Simulation summary

We ran transition-state theory on r2SCAN+rVV10 on the reaction Ge-Se + HF → Ge-F + H-Se of one molecule with one Ge-Se bond in GeSe₂ (amorphous) (one typical bond, r = 2.41 Å, θ(Ge–Se–Ge) = 103°, nearest neighbors of attacked Ge: 4 Se, of leaving Se: 2 Ge) (remark: not checked against measurements; a learned potential made the glass; rough, as the saddle's unstable mode wasn't resolved; a higher saddle may lie on the way; no tunnelling or back reaction) and found that its log10 of the prefactor in s⁻¹ (including the zero-point term, 25 °C) is 13.3, its log10 of the rate constant in s⁻¹ (once the molecule is beside the bond, 400 °C) is 3.4, its log10 of the prefactor in s⁻¹ (including the zero-point term, 400 °C) is 12.7, its log10 of the rate constant in s⁻¹ (once the molecule is beside the bond, 900 °C) is 7.2 and its log10 of the prefactor in s⁻¹ (including the zero-point term, 900 °C) is 12.6.